First-principles data

trigonal Ti9C6Sb2 in P-31m | r²SCAN | E_f -0.84 eV/atom
orthorhombic Ba8Zr3TiSe2S14 in Cmmm, light: sun, lifetime: 1, gap: HSE06, bands: semilocal | AMSET (on r2SCAN's bands) | μn in the cell 51.0 cm2/V·s | μp in the cell 8.3 cm2/V·s
Y5Th3O13 in R-3 | BEEF-vdW (remark: the magnetic order is undecided) | largest local moment 0.05 Bohr magnetons | magnetic polarization J 0.04 T | abs(P(EF)) 100 %
tetragonal FeRuIrGe in P4/nmm | r²SCAN | B0 243 GPa
monoclinic AlAsO4 in P2/c | HSE | calculated minimum direct band gap 4.68 eV | calculated electronic band gap Eg with SOC included 4.68 eV
orthorhombic Zr6AgAu2 in Fmmm | GGA-PBEsol | B0 125 GPa
InP4O11 in P-1 | r2SCAN+rVV10 | average volume per atom 12.9 A^3/atom
4H-GaAs in P63mc | HSE | calculated bandgap 1.45 eV [measured: GaAs (ZnS type, F-43m): band gap 1.35 eV (298 K)]
monoclinic SiAs2O7 in P21 | r²SCAN | shear modulus G 44 GPa | E 113 GPa
hexagonal Ti4Nb2HgB10O2 in P-6m2 | r²SCAN | ρ 6.21 g/cm^3 | cohesive energy of the solid 6.47 eV/atom | DOS at EF 0.235 per eV per atom
monoclinic Ca7Ta16TeO48 (10-1) in Cm | r²SCAN | specific surface energy 1.19 J/m^2
monoclinic GeSi6 in C2 | HSEsol | calculated minimum direct band gap 1.74 eV | calculated electronic band gap Eg with SOC included 1.52 eV | ρ 2.81 g/cm^3 | energy relative to the most stable decomposition products 39 meV per atom
orthorhombic Ir2CuB (041) in Cmcm | r²SCAN | specific surface energy 2.31 J/m^2
beta-AgI in P63mc | DD-RSH-CAM with spin-orbit coupling | calculated bandgap 3.28 eV [measured: band gap 2.8 eV (wurtzite, 300 K)]
rhombohedral LiNbSeS in R3m | r2SCAN+rVV10 | shear modulus G 55 GPa | E 134 GPa
Ta3C2Sb2 in R-3m | r²SCAN | average volume per atom 17.6 A^3/atom
Sr2SiO4 in Pnma, (121) surface | r²SCAN | specific surface energy 1.05 J/m^2
monoclinic V6Cu7Al (001) in C2/m | r²SCAN | specific surface energy 1.71 J/m^2
monoclinic Ga5O6 (100) in C2/m | r²SCAN | WF 4.22 eV
tetragonal Zn4PS2Br in I-42m | the study of doping limits (r2SCAN, against HSE06's band edges) | EF − EV at the p-type doping limit 1.10 eV | n-type doping limit below the conduction band minimum 1.09 eV | minimum of the electron and hole doping limits 1.09 eV
cubic Ti6ZnSb in Pm-3 | r2SCAN+rVV10 | shear modulus G 63 GPa | E 160 GPa
triclinic NiHf11O24 in P-1 | r²SCAN | calculated bandgap 1.22 eV
rhombohedral Ir2Pt2Zn in R-3m | LDA | magnetic moment 0.00 μB per atom
triclinic RbH2S3 in P1 | r2SCAN+rVV10 | E_f -0.47 eV/atom